First-principles data

We ran DFT-HSE06 on triclinic Al2AsGa2In2Sb5 (space group P1, No. 1) and found that its energy of mixing from Ga4Al2AsSb5 and In4Al2AsSb5 in the C2 structure is 8.536 meV/atom.